Simulation summary

CaAuAl (space group P-62m); GGA-PBEsol; calculated band gap: 0.00 eV
ordered Mg0.2Zn0.8Se0.4Te0.6 (space group R3m, no. 160), -2% uniaxial strain along [1-100]; HSE; volume: 27.2 Å³/atom